First-principles data

r2SCAN meta-GGA gives VCr₂C₂ (Cmcm) an E_form of -0.17 eV per atom.